Calculated properties

BiCuOSe in P4/nmm, interstitial H, in the growth limit that most favours this defect | r2SCAN with HSE06 band edges (remark: further charges may be stable) | ΔHf (EF = E_VBM + Eg/2): 1.52 eV
FeCo3Ga4 in P4/mmm, (001) face, terminated by half a plane of Fe, with Ga beneath | r2SCAN | displacement of surface iron atoms away from the middle of the slab: -0.18 Å
(Sc0.65In0.35)2Si2O7 in C2/m, randomly substituted solid solution | r2SCAN | ΔEf: -3.11 eV/atom
C15 HfFe2 in Fd-3m, (110) face, terminated by half a plane of Fe, with HfFe beneath | r2SCAN | local magnetic moment of the topmost Fe atoms: 2.90 Bohr magnetons | local magnetic moment of the topmost Hf atoms: 0.56 Bohr magnetons